{"compound": "molybdenite (moly disulfide)", "space_group": "P63/mmc", "system": "O_S–Ti_Mo center, 2H polytype, at the measured lattice, charge -1, Cs symmetry", "method": "GGA-PBEsol", "bond length r(O–Ti) in the defect centre [angstrom]": 2.004}
{"compound": "hydroxylated anatase TiO2(001) surface (4.7 terminal OH/nm²)", "system": "surface O atom (bonded to Ti, and to Ta of the adsorbate; accepting an H bond from O; 0.3 Å above the adsorbate-free surface's top heavy atom) beside reacted Ta(NMe2)5 (turned into C10H31N5Ta (with H from the slab, on O)), coverage 0.78 per nm²", "method": "r²SCAN+rVV10", "remark": "the real surface's full reconstruction is left out; other products may be lower", "length of the O–Ti bond [angstrom]": 1.78, "O–Ta(ads) bond length [angstrom]": 2.20, "H···acceptor distance of the hydrogen bond accepted from O [angstrom]": 1.71}